Calculated properties

| compound | system | method | remark | change in transition-state energy from the clean surface, with both energies relative to the gas [eV] |
|---|---|---|---|---|
| reaction SiH3CH3* → CH3* + SiH3* on Si-terminated PtSi(011) (axes b < a < c) precovered with 15.8 Si per nm² | A = 1.58 nm² | RPBE//rev-vdW-DF2 | the search may have missed a lower arrangement of the layer; it binds differently on the clean surface | 0.42 |
| Cl loss from adsorbed SiH₃Cl to give SiH₃* and Cl* on the Ni/Si termination of NiSi(111) after preadsorption of 8.6 CO/nm² | A = 1.16 nm² | RPBE//rev-vdW-DF2 | the barrier may be too high, as the path starts above the reactants' lowest state; the surface itself rearranges; the layer rearranges into a higher form than its reference, and a lower one may exist; the clean surface was searched harder than the layer | 1.96 |
| reaction Co(iPr-amd)2* → Co(CH3CH(CH3)NC(CH2)NCH(CH3)CH3)(iPr-amd)* + H* on Si-terminated CoSi2(111) precovered with 16.1 Si per nm² | 1.49 nm² cell, iPr-amd: N,N'-diisopropylacetamidinate | rev-vdW-DF2 | this method missed its lab check on clean surfaces' barriers; the clean surface was searched harder than the layer; it binds differently on the clean surface | 1.42 |
| Si₂H₆* → SiH₃SiH₂* + H* elementary reaction on Si-terminated IrSi ((011) facet, axes b < a < c) with an Cl precoverage of 8.9 per nm² | A = 1.57 nm² | r²SCAN+rVV10//rev-vdW-DF2 | the same calculation in rev-vdW-DF2 missed its lab check on clean surfaces' barriers; it binds differently on the clean surface | 0.74 |
| reaction Ru(dmpd)2* → Ru(CH3C(CH)CHC(CH2)CH3)(dmpd)* + H* on Ru(10-15) precovered with 5.9 O per nm² | 1.69 nm² cell, dmpd: 2,4-dimethylpentadienyl | rev-vdW-DF2 | this method missed its lab check on clean surfaces' barriers; the layer rearranges into a higher form than its reference, and a lower one may exist; the search may have missed a lower arrangement of the layer; it binds differently on the clean surface | 2.34 |
| the reaction NH2* → NH* + H* on Ru/Si-terminated CsCl-type RuSi(110) precovered with 14.4 Si per nm² | 0.97 nm² cell | RPBE//rev-vdW-DF2 | - | -0.76 |
| reaction Ir(CH2CHCHCH2)(Cp)* → Ir(CH2CHCCH2)(Cp)* + H* on Ir(111) precovered with 7.4 O per nm² | A = 1.61 nm² | RPBE//rev-vdW-DF2 | - | 0.34 |
| reaction Ti(N(CH3)2)2Cl2* → Ti(N(CH3)2)2Cl* + Cl* on Al-terminated Al3Ti(110) precovered with 8.6 Cl per nm² | A = 1.4 nm² | rev-vdW-DF2 | this method missed its lab check on clean surfaces' barriers; the surface itself rearranges; the layer rearranges into a higher form than its reference, and a lower one may exist; may include a further rebuilding of the surface; the layer is metastable; only an estimate, as no saddle converged; it binds differently on the clean surface | 2.69 |
| the reaction H2O* → OH* + H* on Mo(110) precovered with 1.7 PhEt per nm² | 1.75 nm² cell, PhEt: ethylbenzene | rev-vdW-DF2 | this method missed its lab check on clean surfaces' barriers; the search may have missed a lower arrangement of the layer; the clean surface's cell may differ in width | 0.23 |
| reaction Cu(P(CH3)3)(acac)* → Cu(P(CH3)3)* + acac* on Al-terminated θ-CuAl2(001) precovered with 1.6 acac per nm² | 1.83 nm² cell, acac: acetylacetonate | rev-vdW-DF2 | this method missed its lab check on clean surfaces' barriers; the layer rearranges into a higher form than its reference, and a lower one may exist; only an estimate, as no saddle converged; the clean surface's value is doubtful | 0.05 |
| the reaction RhCl(CO)2* → RhCl(CO)* + CO* on Al/Rh-terminated RhAl(110) precovered with 15.8 Rh per nm² | 1.01 nm² cell | r²SCAN+rVV10//rev-vdW-DF2 | the same calculation in rev-vdW-DF2 missed its lab check on clean surfaces' barriers; the surface itself rearranges; the clean surface's value is doubtful | -0.83 |
| *Rh(CH₂CHCH₂)(CO)₂ → *Rh(CH₂CHCH)(CO)₂ + *H on Rh(211) predosed with hydrogen to 11.2 atoms nm⁻² | A = 1.07 nm² | optB88-vdW//rev-vdW-DF2 | the same calculation in rev-vdW-DF2 missed its lab check on clean surfaces' barriers; the layer rearranges into a higher form than its reference, and a lower one may exist; it binds differently on the clean surface | 1.28 |
| the reaction TaF5* + H* → TaF4* + HF* on Al-terminated Al3Ta(110) precovered with 17.2 H per nm² | 1.4 nm² cell | RPBE//rev-vdW-DF2 | the barrier may be too high, as the path starts above the reactants' lowest state; the surface itself rearranges; the layer rearranges into a higher form than its reference, and a lower one may exist; the search may have missed a lower arrangement of the layer; may include a further rebuilding of the surface; only an estimate, as no saddle converged; it binds differently on the clean surface | 2.84 |
| reaction CO* → C* + O* on Si-terminated TaSi2(10-12) precovered with 5.9 O per nm² | A = 1.53 nm² | r²SCAN+rVV10//rev-vdW-DF2 | the same calculation in rev-vdW-DF2 missed its lab check on clean surfaces' barriers; the barrier may be too high, as the path starts above the reactants' lowest state; the surface itself rearranges | 0.15 |
| MoOCl₄* → MoCl₄* + O* step on Si-terminated t-MoSi₂(112) at a N(CH₃)₂ precoverage of 3.2 nm⁻² | A = 1.24 nm² | rev-vdW-DF2 | this method missed its lab check on clean surfaces' barriers; only an estimate, as no saddle converged; the clean surface's value is doubtful | 0.08 |
| the reaction AlCl3* → AlCl2* + Cl* on Al-terminated RuAl(100) precovered with 5.6 Cl per nm² | 1.07 nm² cell | RPBE//rev-vdW-DF2 | the saddle has no imaginary mode on a rigid slab; the search may have missed a lower arrangement of the layer; the clean surface's value is doubtful | 1.25 |